First-principles data

Formula & Case & Theory & Remark & C_Q(¹⁷O) [MHz] \\
\hline
a-InGaZnO4 obtained at a quenching rate of 3 K ps⁻¹ & O atom (bonded to 1 In and 2 Ga; 2.84 Å from the defect) at an O vacancy holding one H (charge -1; as H on metal; the missing O was bonded to 1 In, 1 Ga and 1 Zn; nearest metals In at 1.7 Å, Ga at 1.8 Å, Zn at 2.1 Å, Zn at 2.8 Å and Ga at 3.1 Å) & LAK on r2SCAN geometries & such values missed their lab check; a learned potential made the glass; metals trap two of the electrons, and in HSE06 such forms are almost never as stable as charge +1 & 3.65 \\